DFT results

Crystal & Symmetry & Theory & Remark & Energy relative to the composition-weighted average of Zn$_5$Se$_4$Te and Zn$_5$S$_4$Te in their Imm2 forms [meV per atom] \\
\hline
Zn$_5$Se$_2$S$_2$Te & Imm2 & LDA & doubtful: it includes the strain energy of another functional's geometry & 4.098 \\